Calculated properties

Task: estimate the PBEsol result for the (100) surface plane of HfTaN (space group P4/nmm, #129) (8.2 Å film).
Answer: WF 3.50 eV